Computed values

| Crystal | System | Theory | Remark | Result |
|---|---|---|---|---|
| reaction Ru(chd)(CO)3* → Ru(CO)3* + chd* on Ru(10-15) precovered with 5.9 CO per nm² | 1.69 nm² cell, chd: 1,3-cyclohexadiene | rev-vdW-DF2 | this method missed its lab check on clean surfaces' barriers; the barrier may be far too high, as the path may not begin at the reactant's lowest pose; any barrier to entering the layer is left out; DFT didn't follow the whole path | energy of the transition state relative to the gas-phase reactant -2.63 eV |
| dissociation Ni(CH₂CHCH₂)₂* → Ni(CH₂CHCH₂)(CH₂CCH₂)* + H* on the Ni-terminated δ-Ni₂Si(100) surface (axis setting b < a < c) precovered with 22.9 Ni atoms per nm² | 1.05 nm² of surface per periodic cell | rev-vdW-DF2 | this method missed its lab check on clean surfaces' barriers; the program warned about an electronic state; only an estimate, as no saddle converged | energy of the transition state relative to the gas-phase reactant -2.70 eV |
| reaction Ni(tmeda)Cl2* → NiCl2* + tmeda* on Ni/Si-terminated NiSi(111) precovered with 5.2 Cl per nm² | 1.54 nm² cell, tmeda: tetramethylethylenediamine | rev-vdW-DF2 | this method missed its lab check on clean surfaces' barriers; the layer rearranges into a higher form than its reference, and a lower one may exist; the search may have missed a lower arrangement of the layer; the path may rise further; any barrier to entering the layer is left out; only an estimate, as no saddle converged | energy of the transition state relative to the gas-phase reactant -1.07 eV |
| reaction Co(iPr-amd)2* → Co(iPr-amd)* + iPr-amd* on Si-terminated CoSi2(111) precovered with 5.4 Cl per nm² | 1.49 nm² cell, iPr-amd: N,N'-diisopropylacetamidinate | optB88-vdW//rev-vdW-DF2 | the same calculation in rev-vdW-DF2 missed its lab check on clean surfaces' barriers; a lower path may have been missed | energy of the transition state relative to the gas-phase reactant -0.55 eV |
| reaction SiCl₄* → SiCl₃* + Cl* on Si-terminated tetragonal MoSi₂(112) precovered with 8.1 CO per nm² | 1.24 nm² of surface per periodic cell | rev-vdW-DF2 | this method missed its lab check on clean surfaces' barriers; the layer has a lower arrangement that the search missed; the surface itself rearranges; counts from the reactant's rearranged layer; the top may be too high, as its layer is in a higher form than the reactant's; may include a further rebuilding of the surface | energy of the transition state relative to the gas-phase reactant 0.60 eV; energy of the transition state less that on the clean surface, both relative to the gas 0.19 eV |
| the reaction AlCpI2* → AlCpI* + I* on Al-terminated Ni2Al3(10-11) | - | optB88-vdW//rev-vdW-DF2 | the same calculation in rev-vdW-DF2 missed its lab check | energy of the transition state relative to the gas-phase reactant -2.81 eV |
| decomposition of surface-bound SiH₃CH₃ to surface-bound SiH₂CH₃ and H on Si-terminated MnP-type RhSi(011) (b < a < c) bearing a F precoverage of 10.1 per nm² | 1.58 nm² of surface per periodic cell | rev-vdW-DF2 | this method missed its lab check on clean surfaces' barriers; the layer has a lower arrangement that the search missed; the surface itself rearranges; counts from the reactant's rearranged layer; may include a further rebuilding of the surface; the barrier may be too low, as DFT didn't follow the whole path; any barrier to entering the layer is left out | energy of the transition state relative to the gas-phase reactant -0.61 eV |
| the reaction SiCl4* → SiCl3* + Cl* on Si-terminated IrSi(011) (axes b < a < c) precovered with 19.1 Ir per nm² | 1.57 nm² cell | rev-vdW-DF2 | this method missed its lab check on clean surfaces' barriers | energy of the transition state relative to the gas-phase reactant -0.41 eV |